Simulation summary

Within HSE, Bi4AgAu [P4/mmm] is found to have a lowest optical-branch frequency at the BZ center (negative for an imaginary mode) of 47.07 cm^-1.